Computed values

When Ba2Ca2Bi3 (C2/m) is calculated with r2SCAN+rVV10, the K_0 is 28 GPa.